Simulation summary

Compound & Symmetry & Case & Functional & Remark & Result \\
\hline
hexagonal As1 C2 Hf4 Mg1 & P-6m2 & uniaxial strain ∥ [0001]: +0.8% & r²SCAN & - & mean lateral strain ε_lat -0.153 % \\
C8H10 & Pbca & - & HSE06+D3 & - & lowest q = 0 optical phonon frequency ν_opt (minus sign if imaginary) 15.97 cm^-1 \\
orthorhombic Cd4 Hg2 S1 Se1 Te4 & C222 & +1% biaxial strain in (001), no Poisson relaxation & HSE & - & theoretical energy gap 0.70 eV \\
tetragonal Cu2 Ni5 Ti1 & I4/mmm & +1.6% isotropic strain within the (001) plane & r²SCAN & - & (001) out-of-plane strain -2.370 % \\
monoclinic ordered AlAs0.25Sb0.75 & Pc & - & mBJ & - & effective mass of electrons 0.17 m_0 \\
rhombohedral Ag1 Se8 V6 & R-3 & - & rMS-RPBEl & - & density of states within about 0.4 eV of the Fermi energy 0.770 states/eV per atom \\
tetragonal Cs1 Na1 O4 Os1 & I-4 & uniaxial strain ∥ [001]: +1% & HSE & - & mean lateral strain ε_lat -0.339 % \\
monoclinic B1 Cl5 Ge1 H3 P1 Pb1 & P2_1/m & at p = 1 GPa & r²SCAN-L & - & theoretical energy gap 1.07 eV \\
In4NPAs2 & P-4m2 & - & PET-MAD-S 1.6 (machine-learned potential) & - & bulk modulus B 72 GPa \\
trigonal Ag1 F6 K1 Pt1 & P312 & +2% biaxial strain in (0001), no Poisson relaxation & OFR2 & - & energy relative to the unstrained structure 3.341 meV/atom; mean in-plane stress σ_∥ (positive = tensile) 1.886 GPa \\
monoclinic Br6 Hg1 Mn1 & C2/m & - & rev-vdW-DF2 & - & formation energy per atom -0.68 eV per atom \\
La3RhSe2 & I4/mmm & - & GGA-PBEsol & - & elastic modulus C33 162.9 GPa; elastic modulus C44 25.26 GPa; VRH Poisson's ratio 0.307; longitudinal sound speed in the polycrystalline material 4.054 km/s; shear sound speed (polycrystalline) 2.140 km/s; Debye temperature from elastic constants 237.8 K \\
PdZnO2 & R-3m & - & r²SCAN+rVV10 & - & density of states within about 0.2 eV of the Fermi energy 0.660 states/eV per atom; mean Fermi speed 3.820 10⁵ m/s \\
orthorhombic Ag5 Cr1 & Cmmm & uud spin arrangement & GGA-PBEsol & - & avg. NN distance r_NN 2.840 angstrom \\
orthorhombic Al1 B1 N2 & Pca2_1 & - & GGA-PBEsol & - & reciprocal of the direction-averaged inverse hole effective mass 0.658 m_0 \\
tetragonal Fe4 Mo1 V5 & P4/mmm & - & rVV10 & - & bulk modulus B 207 GPa \\
orthorhombic Co6 Fe1 Pt1 & Cmmm & - & PET-OMat-S (machine-learned potential) & - & volume per atom 11.7 Å³/atom \\
hexagonal Ge1 Hf3 Si2 Zr3 & P-62m & +0.5% isotropic strain within the (11-20) plane & r²SCAN & doubtful & density of states within about 0.2 eV of the Fermi energy 0.495 states/eV per atom \\
Pb3MgHg2Te6 & Cmmm & at 2 GPa & GGA-PBEsol & - & density of states within about 0.4 eV of the Fermi energy 0.287 states/eV per atom \\
rhombohedral ordered Hg0.2Mg0.8Se0.4Te0.6 & R3m & - & evGW0@r²SCAN & - & theoretical energy gap 1.86 eV \\
orthorhombic ordered Sn0.25Ge0.5Si0.25O2 & Cmmm & uniaxial strain ∥ [010]: -0.8% & GGA-PBEsol & - & theoretical direct gap E_g,dir 1.794 eV \\
MnCoGe & P-62m & - & r²SCAN & doubtful: it relaxed to a cell whose proportions differ from the given one's by over 8% & lowest q = 0 optical phonon frequency ν_opt (minus sign if imaginary) 93.13 cm^-1 \\
monoclinic Au3 Cu7 & C2/m & - & GGA-PBEsol & - & density of states within about 0.2 eV of the Fermi energy 0.284 states/eV per atom \\
hexagonal Ga1 Pu1 Sn1 & P6/mmm & - & GGA-PBEsol & - & density of states within about 0.2 eV of the Fermi energy 1.914 states/eV per atom; spin polarization P close to the Fermi level 74.33 %; highest spin magnetic moment among all atomic sites 5.323 Bohr magnetons \\